Computed values

When the dissociation of aqueous C7H6NO4⁺ into H⁺ and C7H5NO4 (ligand, in any protonation state: dipicolinate) is calculated with ωB97M-V/SMD//B3LYP-D4 with no outer waters and a literature proton hydration energy (remark: this method missed its lab check; the method's mean absolute error on like measurements is 3.0 log units), the pK_a at 25 °C is -5.4 and the standard reaction free energy ΔG° at 25 °C is -30.7 kJ mol⁻¹.
When H⁺ dissociation from aqueous [Pd(OH)5(H2O)]⁻ to form [Pd(OH)6]²⁻ is calculated with ωB97M-V/SMD//B3LYP-D4 with no outer waters and a literature proton hydration energy (remark: this method missed its lab check; the method's mean absolute error on like measurements is 4.1 log units), the pK_a at 25 °C is 8.5 and the standard reaction free energy ΔG° at 25 °C is 48.7 kJ mol⁻¹.
When the dissociation of aqueous [FeF(H2O)5]²⁺ into [FeF(OH)(H2O)4]⁺ and H⁺ is calculated with r2SCAN-D4/SMD//B3LYP-D4 with no outer waters and a literature proton hydration energy (remark: the same calculation in ωB97M-V/SMD missed its lab check; the method's mean absolute error on like measurements is 4.0 log units), the pK_a at 25 °C is -3.7.
We ran LC-ωPBE-D3(BJ)/SMD//B3LYP-D4 with no outer waters and a literature proton hydration energy on the aqueous equilibrium [ZnF3(H2O)2]⁻ ⇌ [ZnF3(OH)]²⁻ + H2O + H⁺ (remark: the same calculation in ωB97M-V/SMD missed its lab check; the method's mean absolute error on like measurements is 4.1 log units) and found that its pK_a at 25 °C is 10.7.
When the aqueous equilibrium C10H13N2O8³⁻ ⇌ C10H12N2O8⁴⁻ + H⁺ (ligand, in any protonation state: ethylenediaminetetraacetate) is calculated with PBE0-D3(BJ)/SMD//B3LYP-D4 with 12 explicit outer waters (remark: the method's mean absolute error on like measurements is 1.6 log units), the pK_a at 25 °C is 16.1.
When the reaction [CuO(H2O)4]⁺ ⇌ [Cu(OH)3(H2O)] + H2O + H⁺ in aqueous solution is calculated with PBE0-D3(BJ)/SMD//B3LYP-D4 with 12 explicit outer waters (remark: the same calculation in ωB97M-V/SMD missed its lab check; the method's mean absolute error on like measurements is 2.2 log units), the pK_a at 25 °C is 3.1.
When the acid dissociation equilibrium [In(NH3)3(H2O)3]³⁺ ⇌ [In(NH3)3(OH)(H2O)2]²⁺ + H⁺ in water is calculated with r2SCAN-D4/SMD//B3LYP-D4 with 12 explicit outer waters (remark: the same calculation in ωB97M-V/SMD missed its lab check; the method's mean absolute error on like measurements is 2.6 log units), the pK_a at 25 °C is 2.3.
When the reaction [Ce(OH)2(H2O)5]⁺ ⇌ [Ce(OH)3(H2O)3] + H2O + H⁺ in aqueous solution is calculated with LC-ωPBE-D3(BJ)/SMD//B3LYP-D4 with no outer waters and a literature proton hydration energy (remark: the same calculation in ωB97M-V/SMD missed its lab check; the method's mean absolute error on like measurements is 4.1 log units), the pK_a at 25 °C is 12.7.